Simulation summary

Ruddlesden-Popper SnBa$_{2}$O$_{4}$ (I4/mmm), substitutional yttrium impurity at the barium site (YBa), on 1 of 10 sublattice sites; DFT-HSE06 (remark: doubtful: it includes the strain energy of another functional's geometry); substitutional energy: 0.73 eV